Pt5Cu3Al2 (#12), platinum-site zinc (next to 2 Al, 4 Cu and 6 Pt), 20% Zn-doped by GGA-PBEsol -> density of states within about 0.4 eV of the Fermi level 0.477 states/eV per atom
anti-ThCr2Si2-type La2BiO2, neutral bismuth vacancy, calculated in a cell of 25 atoms by GGA-PBEsol -> density of states within about 0.4 eV of the Fermi level 0.217 states/eV per atom
IrPd (#123) by GGA-PBEsol -> density of states within about 0.4 eV of the Fermi level 1.291 states/eV per atom, energy of mixing from Pd and Ir in the Fm-3m structure 180.8 meV/atom
Hf3NbN4 (#221), neutral hafnium-on-niobium antisite, calculated in a cell of 32 atoms by GGA-PBE (remark: doubtful) -> density of states within about 0.4 eV of the Fermi level 0.352 states/eV per atom